aluminum arsenide (AlAs) (space group F-43m), aluminum recoil atom, single 11.9 eV recoil event in a 144-atom cell at 0 K, 4-fold As coordination, launched ~3° from [110] and 38° from the vector to a bonded neighbour, initial line of flight passing 0.2 Å from the Al atom 4.0 Å ahead / r²SCAN molecular dynamics / E_kin of the PKA at 407.79 fs 0.09 eV / E_kin of the PKA at 607.45 fs 0.11 eV